{"formula": "ordered LaFeGe0.5Si0.5", "sg": "P4mm", "case": "neutral germanium-on-silicon antisite, 24-atom cell", "xc": "PBEsol+DMFT", "largest lasting moment of a d shell in the paramagnet [μB]": 0.417, "largest instantaneous moment of a d shell [μB]": 1.811}
{"formula": "MgNbCo2 intermetallic", "sg": "Fm-3m", "case": "(110) slab, 4.2 Å film", "xc": "PBEsol+DMFT", "largest lasting moment of a d shell in the paramagnet [μB]": 0.199, "largest instantaneous moment of a d shell [μB]": 1.792, "mass enhancement of the quasiparticles": 1.350}
{"formula": "MnFe3Co intermetallic", "sg": "Cm", "case": "(010) slab, 5.9 Å film", "xc": "PBEsol+DMFT", "largest lasting moment of a d shell in the paramagnet [μB]": 3.102, "largest instantaneous moment of a d shell [μB]": 3.379}
{"formula": "TaCo7 intermetallic", "sg": "Fm-3m", "case": "neutral missing tantalum atom, 32-atom cell", "xc": "PBEsol+DMFT", "largest lasting moment of a d shell in the paramagnet [μB]": 0.840, "largest instantaneous moment of a d shell [μB]": 1.653}
{"formula": "InNiGe (indium nickel germanide)", "sg": "F-43m", "case": "(110) slab, 4.2 Å film", "xc": "PBEsol+DMFT", "largest lasting moment of a d shell in the paramagnet [μB]": 0.064, "largest instantaneous moment of a d shell [μB]": 0.978, "mass enhancement of the quasiparticles": 1.183}
{"formula": "InPd4Sb3", "sg": "Imm2", "xc": "PBEsol+DMFT", "largest lasting moment of a d shell in the paramagnet [μB]": 0.019, "largest instantaneous moment of a d shell [μB]": 0.724, "mass enhancement of the quasiparticles": 1.014}
{"formula": "CrAl intermetallic", "sg": "Imma", "case": "neutral aluminum-on-chromium antisite, 36-atom cell", "xc": "PBEsol+DMFT", "largest lasting moment of a d shell in the paramagnet [μB]": 0.927, "largest instantaneous moment of a d shell [μB]": 2.184}
{"formula": "Mn3Pd7 intermetallic", "sg": "C2/m", "xc": "PBEsol+DMFT", "remark": "not the ground state", "largest lasting moment of a d shell in the paramagnet [μB]": 4.038, "largest instantaneous moment of a d shell [μB]": 4.124}